{"compound": "Rb2SbB3O8", "space_group": "P21/c", "system": "Dy on Rb's site, site 4e at 0.21 0.1 0.42, in the growth that favours it most", "method": "r²SCAN with HSE06 band edges", "remark": "further charges may be stable", "E_form at the VBM (q = +2) [eV]": -3.00, "E_form at the VBM (q = +1) [eV]": 0.30, "E_form at the VBM (q = 0) [eV]": 2.77}
{"compound": "Zr0.25Hf0.75Ge2", "space_group": "No. 63", "system": "random solid solution", "method": "r2SCAN meta-GGA", "V/N [A^3/atom]": 17.9}
{"compound": "La2MgPtO6 (lanthanum magnesium platinum oxide)", "space_group": "No. 14", "system": "Mg monovacancy (VMg)", "method": "r²SCAN with HSE06 band edges", "remark": "further charges may be stable", "number of unpaired spins in charge state -1": 1, "number of unpaired spins in charge state -2": 0.00}
{"compound": "α-BaZr(PO4)2(1 0 1) surface", "space_group": "No. 12", "system": "terminated by O over O and 2 O", "method": "r2SCAN meta-GGA", "shift of the outer O atoms toward the vacuum, relative to the slab midplane [Å]": -0.30}
{"compound": "inverse spinel Zn2SnO4", "space_group": "No. 74", "method": "r2SCAN meta-GGA", "formation energy from the elements [eV atom⁻¹]": -1.72}
{"compound": "Pr2MoB2O9", "space_group": "P-1", "system": "Mg on Pr's site, site 2i at 0.13 0.42 0.31", "method": "r²SCAN with HSE06 band edges", "photoluminescence linewidth at room temperature for recombination of a conduction-band electron with the defect in charge state 0 [eV]": 0.78}
{"compound": "ceria (CeO2)", "system": "Sc-vacancy pair (ScCe–VO)", "method": "HSE06 hybrid DFT", "total magnetisation (charge state +2) [μ_B]": 1, "total magnetisation (charge state +1) [μ_B]": 0}
{"compound": "CrPSe3S", "space_group": "No. 12", "method": "r²SCAN+rVV10", "net magnetisation M of the isolated layer [μB per formula unit]": 3, "monolayer thickness t (top to bottom atomic plane) [Å]": 3.97, "bulk layer spacing d [Å]": 6.45, "minimum interlayer atom–atom distance [Å]": 3.69}
{"compound": "MgSiO3 perovskite(1 2 0) surface", "system": "terminated by O over O and MgO, from the bulk band edges", "method": "r2SCAN meta-GGA", "valence band maximum below the vacuum level [eV]": 7.38}
{"compound": "zinc-blende AlSb", "system": "antisite Sb on the Al sublattice (SbAl), defect formation energy minimized over growth conditions", "method": "r²SCAN+rVV10 with HSE06 band edges", "E_form at the VBM (q = +2) [eV]": 0.17, "E_form at the VBM (q = +1) [eV]": 0.62, "E_form at the VBM (q = 0) [eV]": 1.52, "E_form at the VBM (q = -1) [eV]": 3.17, "E_form at the VBM (q = -2) [eV]": 4.97, "E_form at the VBM (q = -3) [eV]": 7.10}
{"compound": "α-La2WO6(1 0 0) surface", "system": "terminated by 2 O over O, La and W, from the bulk band edges", "method": "HSE06 hybrid DFT", "valence band maximum below the vacuum level [eV]": 7.01}
{"compound": "Ti-Pd-Zn compound Ti8PdZn3", "space_group": "No. 123", "system": "(0 0 1) face, terminated by Ti over Ti and Pd and, on the other side, terminated by Zn over Ti, Ti, Zn, Ti and Ti", "method": "r2SCAN meta-GGA", "mean E_surf [J/m^2]": 1.85, "tensile surface stress averaged over both faces and all in-plane directions [N/m]": 2.6}
{"compound": "LaHPo", "space_group": "No. 187", "system": "Po self-interstitial (Po(i))", "method": "r²SCAN with HSE06 band edges", "remark": "further charges may be stable", "charge-state transition level (4+/2+) referenced to the VBM [eV]": 0.22, "charge-state transition level (4+/2+) under the CBM [eV]": 2.02, "charge-state transition level (2+/+) referenced to the VBM [eV]": 0.91, "charge-state transition level (2+/+) under the CBM [eV]": 1.33, "charge-state transition level (+/0) referenced to the VBM [eV]": 1.08, "charge-state transition level (+/0) under the CBM [eV]": 1.15}
{"compound": "GaCrNbO6 (gallium chromium niobium oxide)", "space_group": "No. 102", "system": "(1 0 0) face, terminated by 3 O over GaCrNb", "method": "r2SCAN meta-GGA", "workfunction [eV]": 6.79}
{"compound": "Y-Tl compound Y5Tl3", "space_group": "No. 193", "system": "(0001) face, terminated by a half layer of Y over Y3Tl3", "method": "r2SCAN meta-GGA", "shift of the outer Y atoms toward the vacuum, relative to the slab midplane [Å]": -0.16}
{"compound": "C40 VSi2(10-10) surface", "system": "terminated by a half layer of V over 2 Si", "method": "r2SCAN meta-GGA", "shift of the outer V atoms toward the vacuum, relative to the slab midplane [Å]": -0.17}
{"compound": "Ba5As4 (barium arsenide)", "space_group": "No. 64", "system": "(0 0 1) face, terminated by 2 Ba over As, from the bulk band edges", "method": "HSE06 hybrid DFT", "valence band maximum below the vacuum level [eV]": 2.17}
{"compound": "V3MoO6 (vanadium molybdenum oxide)", "space_group": "No. 146", "system": "(01-12) face, terminated by 2 O over VMo, from the bulk band edges", "method": "r²SCAN+U", "valence band maximum below the vacuum level [eV]": 4.26}
{"compound": "AgInTeSe", "space_group": "No. 9", "system": "Se monovacancy (VSe)", "method": "r²SCAN+rVV10 with HSE06 band edges", "charge-state transition level (2+/0) referenced to the VBM [eV]": 0.06, "charge-state transition level (2+/0) under the CBM [eV]": 0.86, "charge-state transition level (0/-) referenced to the VBM [eV]": 0.68, "charge-state transition level (0/-) under the CBM [eV]": 0.25}
{"compound": "PbTi3O7 (lead titanium oxide)", "space_group": "No. 11", "system": "antisite Ti on the Pb sublattice (TiPb)", "method": "r²SCAN with HSE06 band edges", "remark": "further charges may be stable", "number of unpaired spins in charge state +2": 0.00, "number of unpaired spins in charge state +1": 1}
{"compound": "K2BeF4", "space_group": "Pnma", "system": "(100) surface, ending in K (out of KF) over F (out of KF), K, 3 F, Be, Be, 3 F, K, KF, KF and K", "method": "r2SCAN meta-GGA", "height of occupied surface states above the valence-band maximum (VBM) [eV]": 0.19, "azimuthally averaged tensile surface stress [N/m]": 0.4}
{"compound": "CdZn3Se4 (cadmium zinc selenide)", "space_group": "No. 215", "system": "Cr substituting for Zn (CrZn)", "method": "HSE06 hybrid DFT", "charge-state transition level (+/0) referenced to the VBM [eV]": 0.44, "charge-state transition level (+/0) under the CBM [eV]": 1.66}
{"compound": "alpha-Al2O3", "system": "Y-vacancy pair (YAl–VAl)", "method": "HSE06 hybrid DFT", "remark": "Y_Al–v_Al can rearrange into a lower defect", "charge-state transition level (0/-) referenced to the VBM [eV]": 1.36, "charge-state transition level (0/-) under the CBM [eV]": 6.75, "charge-state transition level (-/3-) referenced to the VBM [eV]": 1.97, "charge-state transition level (-/3-) under the CBM [eV]": 6.14}
{"compound": "VFe4AlSi2 (vanadium iron aluminum silicide)", "space_group": "No. 166", "system": "(0001) face, terminated by Fe over Si, from the bulk band edges", "method": "HSE06 hybrid DFT", "CBM depth below vacuum [eV]": 2.51}